Calculated properties

Calculations on monoclinic CaPt3P2F2 (C2/m, no. 12) with DFT-r2SCAN yield a crystallographic density Dx of 9.43 g cm⁻³, an E_compound − E_competing phases of 125 meV atom⁻¹ and a cohesive energy per atom of 5.27 eV/atom.

Calculations on orthorhombic LaCoGeO5 (P2_12_12_1, no. 19) (no spin) with r2SCAN+U+rVV10 yield a crystallographic density Dx of 6.58 g cm⁻³.

Calculations on a (11-23)-oriented surface of rhombohedral Ti6C (R-3, no. 148) with DFT-r2SCAN yield a WF of 4.0 eV.

Calculations on Li3Nb3Mo4B20 (Immm) with DFT-r2SCAN yield a crystallographic density Dx of 5.75 g cm⁻³, an E_compound − E_competing phases of 40 meV atom⁻¹, a cohesive energy per atom of 6.23 eV/atom and a D(EF) of 0.22 per eV per atom.

With r2SCAN+U, we obtain for monoclinic Fe2OF4 (P2_1/c, no. 14) a site magnetic moment (max.) of 4.01 Bohr magnetons, a μ_0M_s of 0.00 T and a ferromagnetic stabilization energy relative to the lowest competing magnetic order of -156 meV per magnetic atom.

Calculations on orthorhombic MnZn2Ga2P4 (P222_1, no. 17) with r2SCAN+rVV10 yield a calculated Eg (direct) of 0.98 eV.

With DFT-r2SCAN, we obtain for hexagonal Lu2Co3Ru (P6_3/mmc, no. 194) a bulk modulus B of 141 GPa.

With DFT-r2SCAN, we obtain for monoclinic BaYGe2 (P2_1/m, no. 11) (remark: the magnetic order is undecided) a site magnetic moment (max.) of 0.05 Bohr magnetons, a μ_0M_s of 0.03 T and an abs(P(EF)) of 12 %.

Calculations on cubic CaCr2Se4 (Fd-3m, no. 227) with DFT-HSE06 yield a calculated Eg (direct) of 2.11 eV.

Calculations on LiBa2Sr2AlMo2O12 (I41/amd) with HSEsol yield a formation energy per atom of -2.7 eV/atom.

With DFT-HSE06, we obtain for ZnGaAlAs2Se (P3m1) a calculated electronic band gap of 1.7 eV.

Calculations on monoclinic Ni3Cu3Te (C2/m, no. 12) with DFT-r2SCAN yield a crystallographic density Dx of 8.42 g cm⁻³, an E_compound − E_competing phases of 26 meV atom⁻¹, a cohesive energy per atom of 4.02 eV/atom and a D(EF) of 0.67 per eV per atom.